a-(Hf0.79Ti0.12Zr0.09)O2 was studied in r2SCAN+rVV10 (remark: a learned potential made the glass), where its ε∞ equals 4.66 and its static dielectric constant (electronic + ionic) equals 24.4. Sn incorporated on the In site in a-InGaZnO4 (average over sites) was studied in r²SCAN (remark: the same calculation in HSE06 failed its lab check; a learned potential made the glass), where its (+1/-1) defect level above the top of the valence band equals 2.17 eV. amorphous Si63Al37 oxynitride with 24% N was studied in r2SCAN+rVV10 (remark: a learned potential made the glass), where its specific heat capacity in the harmonic approximation at 500 K equals 0.982 J g⁻¹ K⁻¹ and its specific heat capacity in the harmonic approximation at 600 K equals 1.05 J g⁻¹ K⁻¹. Within r2SCAN+rVV10, a-Te-Ge-Ag (24 at.% Ge and 9 at.% Ag, balance Te) (remark: a learned potential made the glass; this method failed its lab check; its conductivities tend to be low) is found to have an Allen–Feldman κ at 600 K of 0.150 W/(m K).